First-principles data

At the DFT-r2SCAN level, BeRh2Ti in Fm-3m, #225 shows a Fermi velocity (RMS average) of 5.52 10⁵ m/s, an ω_p,a of 2.21 eV, an unscreened plasma frequency along b of 2.21 eV and a plasma energy along the c direction of 2.21 eV. According to DFT-r2SCAN, Ga2Co3Mn3 in Pmmm, #47 has a Fermi velocity (RMS average) of 3.68 10⁵ m/s, an ω_p,a of 4.20 eV, an unscreened plasma frequency along b of 3.84 eV and a plasma energy along the c direction of 3.79 eV. At the r²SCAN+rVV10 level, orthorhombic LuLaO3 shows a conduction-band density of states effective mass of 3.32 m_0, a valence-band DOS effective mass of 2.93 m_0, a minimum energy separation to the next conduction band for states near the CBM of 0.13 eV, a lightest principal electron mass of 2.03 m_0, a largest principal value of the conduction-band effective mass tensor of 8.48 m_0 and a splitting between the spin-up and spin-down conduction band minima of 0.00 eV. At the DFT-r2SCAN level, InMg4Li3 in R-3m, #166 shows a magnetic moment per atom of 0.00 μB/atom.